DFT results

MgCd2Hg4Te7 in No. 8, Se_Te center (next to 3 Cd and 1 Hg), 1 in every 21 substituted / r²SCAN / a: 20.10 Å / lattice constant b: 4.629 Å / cell parameter along the c axis: 11.30 Å / average distance from the dopant site to its 4 nearest neighbors: 2.697 Å / relative change in mean atomic volume: -0.920 %
Ba2Pd4SbS7 in Cm, close pair / r²SCAN / a: 13.61 Å / lattice constant b: 13.81 Å / cell parameter along the c axis: 8.071 Å / shortest Sb–Sb distance: 2.670 Å
NaAuPbTe2 in No. 2, Bi_Pb center, 1 in every 6 substituted / r²SCAN / a: 4.966 Å / lattice constant b: 7.905 Å / cell parameter along the c axis: 8.384 Å / average distance from the dopant site to its 6 nearest neighbors: 3.250 Å / relative change in mean atomic volume: -0.367 %
SrLa3Ti4O12 in No. 25 / r²SCAN / a: 5.553 Å / lattice constant b: 7.823 Å / cell parameter along the c axis: 5.595 Å